DFT results

vdW-DF3-opt2 gives Sn2SbAs2 in R-3m a calculated band-gap energy of 0.00 eV.